Within DFT-r2SCAN, H6CoN2Cl2 [Imma] is found to have a largest spin moment on one atom of 2.505 μB.
Within DFT-r2SCAN, a (100) slab of Au2Ag2SnBi [I4mm] (4.1 Å film) is found to have a work function of 3.74 eV.
TiCrMnAl [F-43m] was studied in MACE-MPA-0 (machine-learned potential), where its bulk modulus equals 125 GPa.
Within DFT-HSE06, a (11-20) slab of YbZn2As2 [P-3m1] (6.2 Å film) is found to have a calculated smallest direct gap of 0.832 eV.
The neutral Pt self-interstitial in Ca2Pt4ZnSn3 [P-4m2] (30-atom cell, from the pure elements) was studied in rev-vdW-DF2 (remark: doubtful: it includes the strain energy of another functional's geometry), where its defect formation energy equals 0.39 eV.
A Sr-on-Rb substitution (7-fold site) in Rb2LiAsO4 [P21] (1 in 8) was studied in DFT-HSE06, where its lattice constant a equals 5.783 Å, its lattice constant b equals 7.822 Å, its lattice constant c equals 6.550 Å, its mean distance from the doped site to its 7 nearest neighbours equals 2.678 Å and its change in volume per atom equals -2.498 %.
Within PET-OMat-S (machine-learned potential), Pt4SnGe3Se4 [P1] is found to have a shear modulus (Hill average) of 57.09 GPa, a Young's modulus (Hill average) of 145.9 GPa, a highest zone-centre vibration of the computed cell of 229.5 cm⁻¹, an energy of mixing from PtSnSe and PtGeSe in the Pca21 structure of 14.82 meV/atom, a Poisson's ratio (Hill average) of 0.278 and a longitudinal speed of sound in a polycrystal of 4.286 km/s.
Within DFT (LDA), the (101) surface of HfO2 [P42/nmc] (11.7 Å film) is found to have an electron affinity of 3.02 eV. As measured, HfO2 (phase not stated) has an electron affinity of 2.5 eV.
A Sb-on-S substitution (next to 2 Pb and 4 Sn) in SnPbS2 [Pmmm] (1 in 12) was studied in PET-OMat-S (machine-learned potential), where its substitution energy equals 1.53 eV.
Within HISS, a (100) slab of WRhNi6 [I4/mmm] (7.3 Å film) is found to have a density of states within about 0.2 eV of the Fermi level of 0.302 states/eV per atom, a spin polarisation near the Fermi level of 15.28 % and a largest spin moment on one atom of 1.103 μB.
A neutral N monovacancy (site 1 of 8) in Sc2In3Ga3N8 [Cm] (32-atom cell) was studied in DFT-HSE06, where its calculated widest gap near the Fermi level equals 2.046 eV and its calculated gap between filled and empty levels equals 0.000 eV.
OsFeP2 [Pmc21] was studied in DFT-r2SCAN, where its bulk modulus equals 228 GPa.
Within MACE-MPA-0+D3(BJ) (machine-learned potential), a (010) slab of Y2ScGaN4 [C2/m] (4.9 Å film) is found to have a surface energy of 2.57 J/m2.
Mg2Pt4AlGa3 [Fmm2] was studied in DFT-r2SCAN, where its volume equals 16.7 Å³/atom.
Within DFT (LDA), CsCuSe [Cmcm] is found to have a mean electron mass of 0.39 m_e.
Within DFT-HSE06, a Li-on-Au substitution in Sr2Pt3AuSi4 [P-4m2] (1 in 4) is found to have a density of states within about 0.4 eV of the Fermi level of 0.345 states/eV per atom.
Within vdW-DF, Cu2CdSiTe4 [Fmm2] is found to have a calculated band gap of 0.56 eV.
Within DFT-HSE06, a Cd-on-Ca substitution in SrCa2Zn2 [P4/mbm] (25% Cd) is found to have a density of states within about 0.4 eV of the Fermi level of 0.592 states/eV per atom.
Within HSE06+D3(BJ), a sheet of SnTiNb2S8 [Cm] (1 layer) (remark: doubtful: it includes the strain energy of another functional's geometry) is found to have an energy of formation of -0.97 eV/atom.
Within HSE12, Ti4Co7Ge6 [Im-3m] is found to have a density of states within about 0.4 eV of the Fermi level of 0.594 states/eV per atom.
Zr2TiGa2 [P4/mbm] was studied in PBEsol+DMFT, where its largest lasting moment of a d shell in the paramagnet equals 0.707 μB, its largest instantaneous moment of a d shell equals 1.722 μB and its mass enhancement of the quasiparticles equals 1.378.
Within PET-OMAD-S (machine-learned potential), Ga6AlBP4Sb4 [Cm] is found to have a shear modulus (Hill average) of 35.02 GPa, a Young's modulus (Hill average) of 89.07 GPa, a highest zone-centre vibration of the computed cell of 636.9 cm⁻¹, an energy of mixing from Ga3AlP2Sb2 and Ga3BP2Sb2 in the R3m structure of 1.628 meV/atom, a Poisson's ratio (Hill average) of 0.272 and a Vickers hardness (empirical estimate) of 5.287 GPa.
Within rVV10, a neutral N vacancy in HgC4N2H4Br2 [C2/m] (26-atom cell) is found to have a net spin moment of the cell of 1 μB and a largest spin moment on one atom of 0.105 μB.
A neutral Rb monovacancy in RbGaPH [P3m1] (36-atom cell, from the pure elements) was studied in DFT-r2SCAN, where its defect formation energy equals 2.37 eV.
A neutral Zn monovacancy (site 3 of 3) in Sr4Zn3Ga [Pmm2] (32-atom cell) was studied in rev-vdW-DF2, where its density of states within about 0.4 eV of the Fermi level equals 0.821 states/eV per atom.
O substituting for N (next to 1 Al) in In3AlN3P [P3m1] (1 in 12) was studied in DFT (LDA) (remark: doubtful: it includes the strain energy of another functional's geometry), where its substitution energy equals -1.83 eV.
Within DFT-r2SCAN, a Mg-on-Pb substitution in Zr5Pb3 [P63/mcm] (1 in 12) is found to have a lattice constant a of 8.624 Å, a lattice constant c of 5.862 Å, a mean distance from the doped site to its 11 nearest neighbours of 3.102 Å and a change in volume per atom of -0.336 %.
A (10-10) slab of In5AlAs6 [P31m] (19.1 Å film) was studied in DFT (LDA), where its ionization energy equals 5.07 eV.
A Zn-on-Cd substitution in MgCdSe2 [Pmc21] (1 in 8) was studied in TM (remark: doubtful: it includes the strain energy of another functional's geometry), where its substitution energy equals -0.09 eV.
A (100)-oriented film of Sc4FeCo3 (about 9 Å thick ({110} on the underlying cubic axes), with Ru for the outermost Co) was studied in DFT-PBEsol, where its density of states within about 0.2 eV of the Fermi level equals 0.964 states/eV per atom, its spin polarisation near the Fermi level equals -41.32 % and its largest spin moment on one atom equals 2.144 μB.
CaRuCoSi2 [I-4m2] was studied in MS-B86bl, where its density of states within about 0.2 eV of the Fermi level equals 0.542 states/eV per atom.
A N-on-S substitution (site 1 of 2) in Y4CS3 [I4/mmm] (1 in 12) was studied in DFT-r2SCAN, where its substitution energy equals 1.61 eV.